Compound  Case  Functional  Remark  min. Si-Ge bond distance [Å]  Si-Ge bond length (max) [Å]  Substrate–adsorbate bond distance d(Si–O) [Å]
clean Si$_{0.5}$Ge$_{0.5}$(100)-p(2×2) with buckled dimers  surface Si atom (bonded to 3 Ge, and to O of the adsorbate; 4.4 Å below the adsorbate-free surface's top heavy atom) beside reacted O3 (split into 3 × O (on Si)), surface coverage 0.82 nm⁻²  r²SCAN+rVV10  one random arrangement of the alloy; other products may be lower  2.36  2.42  1.64